Computed values

At the G0W0@ωB97X-D3(BJ)//ωB97X-D3(BJ) level, gaseous CF2Br2 (name: dibromodifluoromethane) shows an E$_B$ of occupied level 1 (numbered from the HOMO, degenerate levels grouped) of 11.1 eV, an E$_B$ of occupied level 2 (numbered from the HOMO, degenerate levels grouped) of 11.5 eV, an E$_B$ of occupied level 3 (numbered from the HOMO, degenerate levels grouped) of 12.0 eV, an E$_B$ of occupied level 4 (numbered from the HOMO, degenerate levels grouped) of 12.3 eV, an E$_B$ of occupied level 5 (numbered from the HOMO, degenerate levels grouped) of 13.2 eV and an E$_B$ of occupied level 6 (numbered from the HOMO, degenerate levels grouped) of 15.6 eV.
At the PBEsol ΔSCF on r²SCAN+rVV10 geometries level, a surface O atom (bonded to 2 Hf, and to Mo of the adsorbate; 0.1 Å below the adsorbate-free surface's top heavy atom) beside intact adsorbed MoF6 on hydroxylated (001) surface of monoclinic HfO$_2$ with 7.6 bridging OH groups per nm² (coverage 0.95 per nm²) (remark: its lab check passed, but had no case like this; at best metastable, as a reacted form is lower) shows an O 1s binding energy (referenced to the vacuum level of the adsorbate-free surface, calibrated to one measured line) of 536.35 eV and an oxygen 1s core-electron binding energy shift (ΔCEBE) from the same level in the substrate of 0.94 eV.
According to DD-PBE0 on HSE06 geometries, lithium incorporated on the zirconium sublattice in monoclinic ZrO$_2$ in P2$_1$/c (charge -2, spin 1/2, about C1 symmetry, nucleus: O with 2 Zr at 1.96 to 1.99 Å and 1 Li at 2.15 Å, 2.82 Å from the atom with the most spin) (remark: this charge is never the stable one) has an isotropic hyperfine parameter a for ¹⁷O of -3.09 MHz, a uniaxial hyperfine constant b of the oxygen-17 nucleus (A∥ = a + 2b) of -3.59 MHz, an electric quadrupole interaction constant eQV_zz/h of O-17 of 1.22 MHz and a Voronoi spin population of the atom of 0.019 electrons.
At the r²SCAN+rVV10 level, the ligand transfer F* + Al(CH3)3 → CH3* + AlF(CH3)2, which hands CH3 to a top Mg atom (originally bonded to 5 F; already with 1 CH3 in place of as many F) on MgF2(110) (1.58 nm² cell) (remark: this method missed its lab check on barriers; no saddle was found; the barrier may be largely the molecule's release from another site; the product has a lower form) shows an E(TS) − E(adsorbed state) of 3.52 eV.
According to PBEsol ΔSCF on HSE06 geometries, an O atom (bonded to 4 Hf at 2.10 to 2.38 Å; 2.7 Å from the defect's centre; 4.2 Å into the amorphous HfO2 from the SiO2/HfO2 interface nearest the channel's lower face) at an O vacancy (charge 0; 4.8 Å into the amorphous HfO2 from the SiO2/HfO2 interface nearest the channel's upper face) in a stack of HfO$_2$/SiO$_2$ bilayer on (110) silicon (remark: atoms' shifts narrowly missed their lab check; one small model of the interface) has a screening part of the defect-induced O 1s core-level shift (same atom, with vs. without the defect) of -0.15 eV.
At the optB88-vdW//rev-vdW-DF2 level, the reaction SiH3CH3* → CH3* + SiH3* on Si-terminated MnP-type RhSi(011) (axes b < a < c) precovered with 8.8 CH3 per nm² (1.58 nm² cell) (remark: the same calculation in rev-vdW-DF2 missed its lab check on clean surfaces' barriers; the layer has a lower arrangement that the search missed; counts from the reactant's rearranged layer; the top may be too high, as its layer is in a higher form than the reactant's; the search may have missed a lower arrangement of the layer; only an estimate, as no saddle converged; it binds differently on the clean surface) shows a transition-state energy relative to that on the clean surface, both referenced to the gas phase of 1.77 eV.
At the harmonic transition-state theory on rev-vdW-DF2 level, dissociation of adsorbed Si$_2$H$_6$ into 2 SiH$_3$* on Si-terminated NiSi$_2$(111) precovered with 5.2 CH$_2$CHCH$_2$ nm⁻² (1.15 nm² cell) (remark: this method missed its lab check on clean surfaces' barriers; the surface itself rearranges; the layer has a lower arrangement that the search missed; counts from the reactant's rearranged layer; the search may have missed a lower arrangement of the layer; no saddle, and the path may rise further) shows a log10 of the reverse rate constant in s⁻¹ at 300 °C, per site at unit coverages of -8.5.
According to rev-vdW-DF2, H adatom on the Ni-terminated (100) facet of δ-Ni$_2$Si, with lattice parameters b < a < c and 5.7 SiCl per nm² preadsorbed (1.05 nm² cell) (remark: this method missed its lab check on clean surfaces) has a reaction energy of formation from gaseous H$_2$ of -0.25 eV and a coverage-induced change in adsorption energy from the clean surface (positive if weaker) of 0.02 eV.
At the PBEsol ΔSCF on r²SCAN+rVV10 geometries level, a C atom (bonded to 3 H and N; one of 8 alike) of intact adsorbed Zr(NMe2)4 on bare NiSi(010), in the setting Pnma, whose b is the shortest axis (coverage 0.44 per nm²) (remark: its lab check passed, but had no case like this; the thin slab distorts; the surface is metastable, as it has a lower form; partly dissociated, with a bond stretched by over 18%; a charge-transfer final state, so the main line may lie higher) shows a C 1s core-level binding energy relative to E$_F$ (calibrated against one experimental peak) of 285.92 eV.
According to r²SCAN+rVV10, the reaction NH3(g) → NH2* + H* (dissociative adsorption) at the two atoms of one dimer (bare C and bare C) on diamond(001)-2×1, otherwise covered with H (1.01 nm² cell) (remark: this method missed its lab check on barriers) has a barrier height referenced to the adsorbed state of 0.55 eV, an apparent activation energy (TS relative to the separated reactants) of 0.32 eV and an activation energy for the back reaction of 3.23 eV.
According to r²SCAN, an O atom (bonded to 1 In and 3 Zn; 3.47 Å from the defect) at an O vacancy holding one H (charge +1; as H on metal; the missing O was bonded to 1 Ga and 3 Zn; nearest metals Zn at 1.7 Å, Zn at 2.1 Å, Ga at 2.7 Å, Zn at 2.7 Å and Ga at 3.5 Å) in amorphous In-Ga-Zn oxide (In:Ga:Zn = 1:3:6) (remark: such values missed their lab check; a learned potential made the glass) has a ¹⁷O NMR quadrupolar coupling parameter C_Q of -0.86 MHz and a quadrupole asymmetry parameter η of 0.67.
According to r²SCAN+rVV10, the reaction Si-CH3 + H2S → Si-SH + CH4 of one molecule with one Si-CH3 bond in amorphous porous organosilicate (SiCOH) with a 2:3 molar ratio of methyl groups to silicon (Si$_{27}$C$_{18}$O$_{45}$H$_{54}$ structural model) (at one 1.84 Å bond picked for a low transition state, with the attacked Si bonded to 3 O and 1 C, and the leaving C to 3 H and 1 Si at angles of 111°, 111° and 112° to the bond) (remark: this method missed its lab check on reaction energies; the glass is a bond-switching model) has a free energy change of the reaction at 25 °C with the by-product evolved as gas and every gaseous species at 1 bar of -0.53 eV, a free energy change of the reaction at 400 °C with the by-product evolved as gas and every gaseous species at 1 bar of -0.46 eV and a free energy change of the reaction at 900 °C with the by-product evolved as gas and every gaseous species at 1 bar of -0.36 eV.
According to transition-state theory on r²SCAN+rVV10, a single Ag adatom at a close-packed step of Au(100) (remark: this method missed its lab check on barriers) has a hop frequency per pathway for crossing the descending step at 25 °C of 0.20 s⁻¹, a hop frequency per pathway for crossing the descending step at 100 °C of 88 s⁻¹, a hop frequency per pathway for crossing the descending step at 250 °C of 90000 s⁻¹ and a hop frequency per pathway for crossing the descending step at 400 °C of 4.2e+06 s⁻¹.
According to r²SCAN+rVV10, the band of the N-H stretch of weakly hydrogen-bonded NH2 bonded to Hf and Si (mixed with the antisymmetric N-H stretch of hydrogen-bonded NH2 bonded to Hf and Si; the higher in wavenumber of 2 such; one mode per cell) at the reacting site after the step N-H* + HfI4 → N-HfI3* + HI on β-Si$_3$N$_4$(0001) covered with NH$_2$ (6.0 nm⁻²) and NH (6.0 nm⁻²) (1.5 nm² cell) (remark: such values missed their lab check in r2SCAN+rVV10; the product may have lower forms; rough for a hydrogen-bonded group) has a Morse-corrected vibrational frequency of 3326 cm^-1.
At the r²SCAN+rVV10 level, an N atom (in N2, which has no bond to the surface; bonded to N; one of 2 alike) of reacted N2O (split into N2 (with no bond to the surface) and O (on Al)) on clean Al(111) surface (coverage 0.91 per nm²) (remark: other products may be lower) shows a N–N bond length of 1.09 Å and a perpendicular height above the outermost heavy atom of the adsorbate-free substrate of 3.7 Å.
According to r²SCAN, an O atom (bonded to 3 Ga; 2.15 Å from the defect) at interstitial H (charge -1; as a hydroxyl; nearest metals Ga at 2.4 Å, Ga at 2.5 Å, Zn at 2.8 Å, Ga at 2.9 Å and Ga at 3.0 Å) in amorphous Ga-Zn oxide (Ga:Zn = 5:1) (remark: not checked against measurements; a learned potential made the glass; metals trap two of the electrons; includes a lasting rearrangement of the glass; without the cell's charged background, about 0.2 eV higher per unit of positive charge; with the core hole its sign may differ) has an initial-state O 1s core-level shift (CLS) from the mean O binding energy in the defect-free film of 0.32 eV and a defect-induced initial-state shift in the O 1s binding energy of the same atom of 0.04 eV.